DFT results

When Cmcm ZrGe2(001) on I4/m Zr5Te4(110) is calculated with r2SCAN+rVV10, the work of separation per unit area is 1.68 J m-2, the smallest cross-interface atomic separation is 2.74 Å and the work function of ZrGe2 minus that of Zr5Te4 is 0.717 eV. We ran r2SCAN+rVV10 on the tetragonal ZrO2(101)/trigonal HfS2(0001) interface and found that its work of separation per unit area is 0.426 J m-2, its smallest cross-interface atomic separation is 3.13 Å and its interface dipole Δ is 0.675 eV. We ran r2SCAN+rVV10 on the orthorhombic NiSb2(010)/cubic Pd(100) interface and found that its work of separation per unit area is 2.96 J m-2, its smallest cross-interface atomic separation is 2.49 Å and its work function of NiSb2 minus that of Pd is -0.534 eV. When the rhombohedral Sb(0001)/orthorhombic K2PtS2(001) interface is calculated with r2SCAN+rVV10 (remark: this method failed a lab check: work of separation), the work of separation per unit area is 0.349 J m-2. When the hexagonal BaNiO3(10-10)/cubic CaO(100) interface, fit 2 is calculated with r2SCAN+rVV10, the work of separation per unit area is 0.544 J m-2, the smallest cross-interface atomic separation is 2.68 Å and the interface dipole Δ is -0.825 eV. We ran r2SCAN+rVV10 on the tetragonal Hf2Ge(211)/cubic ScAs(100) interface and found that its work of separation per unit area is 1.97 J m-2, its smallest cross-interface atomic separation is 2.52 Å and its work function of Hf2Ge minus that of ScAs is -0.0450 eV. We ran r2SCAN+rVV10 on the cubic Fe(110)/trigonal Ta2N(10-10) interface and found that its work of separation per unit area is 4.14 J m-2, its smallest cross-interface atomic separation is 2.08 Å and its work function of Fe minus that of Ta2N is 0.759 eV. We ran r2SCAN+rVV10 on Fm-3m HfO2(110) on P-1 HfZrO4(001) [baddeleyite (001)] and found that its work of separation per unit area is 2.01 J m-2, its smallest cross-interface atomic separation is 1.93 Å and its interface dipole Δ is -1.27 eV. We ran r2SCAN+rVV10 on the cubic Pt(111)/TiSi2(010) (Fddd) interface, fit 2 and found that its work of separation per unit area is 5.01 J m-2, its smallest cross-interface atomic separation is 2.30 Å and its work function of Pt minus that of TiSi2 is 1.24 eV. We ran r2SCAN+rVV10 on the cubic TaN(100)/cubic AcH2(111) interface and found that its work of separation per unit area is 1.73 J m-2, its smallest cross-interface atomic separation is 2.00 Å and its work function of TaN minus that of AcH2 is 1.10 eV. When the ZnO(11−20) (wurtzite type)/Ir(111) interface is calculated with r2SCAN+rVV10 (remark: this method failed a lab check: a work of adhesion's change between two substrates), the interface separation energy is 1.61 J m-2, the adhesion energy Wad (capped at twice the metal's surface energy) is 1.61 J m-2 and the contact angle is 117 deg. When the tetragonal TaMoN(001)/tetragonal Co2B(110) interface is calculated with r2SCAN+rVV10, the work of separation per unit area is 2.85 J m-2, the smallest cross-interface atomic separation is 2.00 Å and the work function of TaMoN minus that of Co2B is -2.20 eV. When the trigonal Ba3MgNb2O9(0001)/trigonal MgAl2C2(0001) interface is calculated with r2SCAN+rVV10, the work of separation per unit area is 1.08 J m-2, the smallest cross-interface atomic separation is 2.02 Å and the interface dipole Δ is -2.87 eV. When the orthorhombic K2S3(010)/triclinic HfZrO4(001) [baddeleyite (001)] interface is calculated with r2SCAN+rVV10, the work of separation per unit area is 0.946 J m-2, the smallest cross-interface atomic separation is 2.57 Å and the interface dipole Δ is -0.693 eV. When the cubic ZrN(100)/hexagonal C(0001) interface is calculated with r2SCAN+rVV10, the work of separation per unit area is 0.848 J m-2, the smallest cross-interface atomic separation is 2.68 Å and the work function of ZrN minus that of C is -2.22 eV. When Fm-3m Be2C(111) on F-43m InP(111)A, fit 2 is calculated with r2SCAN+rVV10, the work of separation per unit area is 0.666 J m-2, the smallest cross-interface atomic separation is 2.44 Å and the interface dipole Δ is -0.445 eV.